gaseous BMe3(PMe3), name: trimethyl(trimethylphosphine)boron by r2SCAN-D4//ωB97X-D3(BJ) (remark: not checked against measurements) -> vertical ionization energy 8.58 eV, adiabatic ionization energy 7.85 eV
bare Ru(0001) surface, band of the symmetric Ru-C stretch of CH2 bonded to C and three Ru (mixed with the skeletal bend at Ru bonded to C and 9 Ru; one mode per cell) at the reacting site before the step Et* → CH2=CH2* + H* (earlier: Et is adsorbed alone), cell covering 1.0 square nanometres by DFT-PBEsol -> mean length of the stretching bonds 2.173 Å
c-diindium trioxide, nearest-neighbor Hf<sub>In</sub>–V<sub>O</sub> pair, In site surrounded by 6 O atoms averaging 2.19 Å away, m<sub>tot</sub>(q = +2) = 1 μB, m<sub>tot</sub>(q = +1) = 0 μB by DD-r2SCAN (remark: the pair isn't bound at some charges) -> transition level above valence band (+2/+1) 2.92 eV, transition level below conduction band (+2/+1) 0.60 eV
reconstructed α-cristobalite SiO<sub>2</sub>(101) with NH<sub>2</sub>, after adsorbing 3.7 HCl per nm², removal of one surface atom as H2O(g), simulation cell with a 1.63 nm² cross-section parallel to the surface by rev-vdW-DF2//r2SCAN+rVV10 (remark: not checked against measurements; an upper bound; the surface is metastable, as it has a lower form) -> removal energy (at the easiest site found, with any ligands taken from the surface) 5.02 eV
ZnTe (F-43m) with Sb on 3.12% of the Te sites (5.6×10²⁰ cm⁻³), periodic array of neutral dopants, at the undoped r2SCAN+rVV10 lattice, no spin-orbit coupling by DFT-r2SCAN (remark: not checked against measurements) -> shift on doping of the lowest level into which the valence band edge splits -0.477 eV, spectral weight of the lowest level into which the valence band edge splits 11 %, shift on doping of the second-lowest level into which the valence band edge splits 0.148 eV, spectral weight of the second-lowest level into which the valence band edge splits 88 %
4H-carborundum, nearest-neighbor S<sub>C</sub>–Ti<sub>Si</sub> pair, 4H polytype, charge 0, spin 1, on the quasi-cubic site of C and the quasi-cubic site of Si, about C3v symmetry, nucleus: Ti with 4 C at 2.05 to 2.50 Å and 1 S at 2.31 Å, part of the defect and with the most spin by r2SCAN on HSE06 geometries (remark: transition-metal guests' couplings missed their lab check; much of the isotropic part may be the PAW potential's error; the orbital term is left out, and may be large; in a test radical the isotropic part was over 25% off the all-electron value) -> isotropic ⁴⁷Ti hyperfine coupling a 12.5 MHz
tetragonal HfO<sub>2</sub>:La,V (P42/nmc, 6.25% La and 6.25% V relative to all cations), stress-free, Hf<sub>28</sub>La<sub>2</sub>V<sub>2</sub>O<sub>64</sub> SQS supercell, one configuration by DFT-r2SCAN (remark: not checked against measurements; the tetragonal cell is distorted, and is tetragonal only on average; the cell is held, and may deform if free) -> mean optical permittivity 4.81
zinc-blende GaP (F-43m), Ta on Ga's site, net spin 0 μB at charge +2 and 1 μB at charge +1 by r2SCAN + one-dimensional multiphonon theory with HSE06 coupling (remark: other routes probably dominate; such values missed their lab check badly, and real capture can be far faster) -> direct multiphonon capture cross-section at 300 K (hole capture at charge +1) 2.2e-19 cm²
substitutional Ir at the Rh site 2.3 Å below the Al/Rh-terminated RhAl(110) surface by RPBE on rescaled rev-vdW-DF2 geometries (remark: the same calculation in rev-vdW-DF2 missed its lab check on pure metals; reference state: run without spin, though it may be magnetic) -> segregation energy (from the like site 4.3 Å deep, negative if this site is favored) 0.04 eV
the reaction Si2H6* → 2 SiH3* on Rh(111) precovered with 1.3 hfac per nm², 1.57 nm² cell, hfac: hexafluoroacetylacetonate by harmonic transition-state theory on rev-vdW-DF2 (remark: this method missed its lab check on clean surfaces' barriers; it may split as it lands; the path may rise further; only an estimate, as no saddle converged; further bonds break past the saddle) -> log10 of the forward rate constant in s⁻¹ (200 °C) 10.0, log10 of the forward rate constant in s⁻¹ (300 °C) 10.2, log10 of the forward rate constant in s⁻¹ (400 °C) 10.4
Si substituting on the W site at the (211) twin interface in C11b-type WSi<sub>2</sub>, substituting on the most open W site, one antisite atom per 0.85 nm² by DFT-r2SCAN (remark: not checked against measurements) -> segregation energy from a substitutional site in bulk WSi2 (negative if bound) -1.65 eV
gaseous VBr3, name: vanadium tribromide by binary-encounter-Bethe (BEB) theory on G0W0 levels//ωB97X-D3(BJ) (remark: not checked against measurements) -> peak total electron-impact ionization cross section 15.9 Å², electron energy at the peak of the ionization cross section 65 eV